{"formula": "hexagonal BaCd3Se4", "sg": "P63/mmc, #194", "xc": "HSE06", "calculated band-gap energy [eV]": 1.39}
{"formula": "tetragonal Ag4TiTe4", "sg": "I-42m, #121", "case": "-4.5% biaxial strain in the (110) plane, other dimensions held", "xc": "HISS+SOC", "calculated band-gap energy [eV]": 1.50}